formula	case	theory	remark	net Mo growth per cycle (100 °C) [atoms/nm²]	net Mo growth per cycle (200 °C) [atoms/nm²]	net Mo growth per cycle (300 °C) [atoms/nm²]	net Mo growth per cycle (400 °C) [atoms/nm²]
thermal ALD of Mo on Mo(110) from MoO2Br2, then H2	doses: 10 Pa for 2 s then 100 Pa for 10 s, with 5 s purges	a mean-field microkinetic model on RPBE//rev-vdW-DF2 (worse than guessing on published processes)	this model missed its lab check; saturation is unsure, as dense layers rebuild the surface; no growth of Mo; that may be false, as this functional puts deposition too far uphill	0.00	0.00	0.00	0.00